{"compound": "the gas-phase dissociation CHBrI⁻ → CHBr⁻ + I", "method": "ωB97M-V//ωB97X-D3(BJ)", "remark": "not checked against measurements", "dissociation energy at 0 K [eV]": 2.68}
{"compound": "amorphous InGaZnO₄ generated with a cooling rate of 3 K/ps", "system": "In atom (bonded to 5 O; 3.74 Å from the defect) at an O vacancy (charge +2; the missing O was bonded to 1 In, 1 Ga and 2 Zn; nearest metals Ga at 1.9 Å, In at 2.1 Å, Zn at 2.5 Å, Zn at 2.5 Å and In at 3.7 Å)", "method": "DFT (r2SCAN)", "remark": "such values missed their lab check, which had only other elements; a learned potential made the glass", "nuclear quadrupole interaction constant C_Q(¹¹⁵In) [MHz]": -121, "asymmetry parameter of the nuclear quadrupole interaction": 0.32}